Simulation summary

Task: estimate the MACE-MPA-0 (machine-learned potential) result for Hf2PbSrS4O2 [#44].
Answer: highest Γ-point phonon frequency of the simulation cell 648.1 cm-1